First-principles data

At the RPBE//rev-vdW-DF2 level, SiBrI2/ScSi(010) (Sc/Si-terminated, axis convention c < a < b) (remark: the same calculation in rev-vdW-DF2 missed its lab check; some starts fell apart, so it may be short-lived) shows a formation energy relative to HBr(g), SiH4(g), HI(g) and H2(g) of -3.78 eV.
According to HISS, interstitial hydrogen close to the interface of SiO2 with the (001) face of silicon (model 2) (7.0 Å into the Si from interface 2, bonded to 2 Si at charge +1, bonded to 1 Si at charge -1, Fermi level at the VBM of Si, against H2 molecules) (remark: one site in one model; its depth differs with its charge; not checked against measurements) has a defect formation energy in charge state -1 of 2.75 eV.
According to optB88-vdW//rev-vdW-DF2, Zr(C2H4)Br3 at Al-terminated ZrAl3(110) (D0₂₃ phase) (remark: the same calculation in rev-vdW-DF2 missed its lab check) has a formation energy ΔE_f with respect to solid zirconium and gaseous HBr, CH4 and H2 of -5.24 eV.
According to r²SCAN+rVV10//rev-vdW-DF2, Co(CH3CH(CH3)NCHCNCH(CH3)CH3)(iPr-dad) adsorbed on Co/Si-terminated CoSi2(110) (iPr-dad: 1,4-diisopropyl-1,4-diazabutadiene) (remark: the same calculation in rev-vdW-DF2 missed its lab check) has a formation energy ΔE_f with respect to solid cobalt and gaseous CH4, NH3 and H2 of 14.39 eV.
At the hybrid DFT (HSE06) level, interstitial O near the interface of monoclinic ZrO2(001) on amorphous SiO2 (3.6 Å into the monoclinic ZrO2 from interface 1, bonded to 1 O + 3 Zr at charge +2, bonded to 3 Zr at charge -2, Fermi level at the VBM of monoclinic ZrO2, against O2 molecules) (remark: one site in one model; its depth differs with its charge; not checked against measurements) shows a defect formation energy in charge state +2 of -1.42 eV, a defect formation energy in charge state +1 of 0.49 eV and a defect formation energy in charge state -1 of 4.27 eV.
According to rev-vdW-DF2, CH2CHCH adsorbed on Al/Rh-terminated RhAl(110) precovered with 11.9 Al per nm² (1.01 nm² cell) (remark: this method missed its lab check on clean surfaces) has a formation energy w.r.t. CH4(g) + H2(g) of 2.75 eV and a coverage-induced change in adsorption energy from the clean surface (positive if weaker) of -0.47 eV.
According to r²SCAN+rVV10//rev-vdW-DF2, SiH2I adsorbate on RuSi(110) in the CsCl structure, terminated by both Ru and Si, carrying 14.4 preadsorbed Si per nm² (0.97 nm² cell) (remark: the same calculation in rev-vdW-DF2 missed its lab check on clean surfaces; the surface itself rearranges) has a formation energy taking SiH4(g), HI(g) and H2(g) as reference states of -1.26 eV and a coverage-induced change in adsorption energy from the clean surface (positive if weaker) of 1.16 eV.
At the rev-vdW-DF2 level, OH adsorbed on Ir(111) precovered with 1.9 acac per nm² (1.61 nm² cell, acac: acetylacetonate) (remark: this method missed its lab check on clean surfaces) shows a formation energy w.r.t. H2O(g) + H2(g) of 0.02 eV.
At the optB88-vdW//rev-vdW-DF2 level, PH on Al/Cu-terminated θ-CuAl2(101) (remark: the same calculation in rev-vdW-DF2 missed its lab check) shows a formation energy w.r.t. PH3(g) + H2(g) of -0.75 eV.
At the RPBE//rev-vdW-DF2 level, SiHI2 at Si-terminated WSi2(112) (tetragonal polymorph) precovered by 4.8 CH3 per nm² (1.24 nm² cell) (remark: the same calculation in rev-vdW-DF2 missed its lab check on clean surfaces; the surface itself rearranges; the layer rearranges into a higher form than its reference, and a lower one may exist) shows a formation energy taking HI(g), SiH4(g) and H2(g) as reference states of 0.38 eV.
According to HISS, N on O's site in amorphous Ga-Zn oxide (Ga:Zn = 5:1) (mean over sites, Fermi level at the conduction band minimum, against ½N2 and ½O2) (remark: a learned potential made the glass; not checked against measurements, and a related check on crystals missed) has a formation energy in charge state +1 of 6.91 eV and a formation energy in charge state -1 of 2.86 eV.
At the HSE06+D3(BJ) level, H at an interstitial site near the interface between the MoS2 monolayer and its amorphous SiO2 overlayer (0.4 Å into the monolayer MoS2 from interface 2, bonded to 1 O at charge +1, bonded to 1 S at charge -1, Fermi level at the VBM of monolayer MoS2, against H2 molecules) (remark: one site in one model; not checked against measurements) shows a defect formation energy in charge state 0 of 1.45 eV and a defect formation energy in charge state -1 of 3.26 eV.
At the hybrid DFT (HSE06) level, near-interfacial oxygen vacancy in the HfO2/Ge(001) system (4.6 Å into the amorphous HfO2 from interface 1, the upper (001) face of Ge against HfO2, at a site bonded to 3 Hf, Fermi level at the VBM of Ge, against O2 molecules) (remark: one site in one model; includes a wider rearrangement of the stack; a lower structure may be missing; not checked against measurements) shows a defect formation energy in charge state +2 of 0.97 eV.
According to r²SCAN+rVV10//rev-vdW-DF2, HCOO adsorbed on Rh(111) precovered with 1.3 acac per nm² (1.57 nm² cell, acac: acetylacetonate) (remark: the same calculation in rev-vdW-DF2 missed its lab check on clean surfaces; the slab's lower magnetic state isn't used) has a formation energy taking H2O(g), CH4(g) and H2(g) as reference states of 1.02 eV.
According to hybrid DFT (HSE06), Al2O3/Al0.25Ga0.75N(0001) interface with a nearby aluminum vacancy (3.4 Å into the Al0.25Ga0.75N from interface 1, the Ga face, (0001), of Al0.25Ga0.75N against Al2O3, at a site bonded to 4 N, Fermi level at the VBM of Al0.25Ga0.75N, against fcc Al) (remark: one site in one model; the defect moves or rebonds away from this site; a hybrid's energy for a metal is a doubtful reference; not checked against measurements) has a defect formation energy in charge state +4 of 6.77 eV, a defect formation energy in charge state +3 of 7.05 eV and a defect formation energy in charge state +2 of 7.96 eV.
According to rev-vdW-DF2, adsorbed CH3C(CH3)NCHCH on Al-terminated NiAl(100) (remark: this method missed its lab check) has a formation energy taking CH4(g), NH3(g) and H2(g) as reference states of 3.27 eV.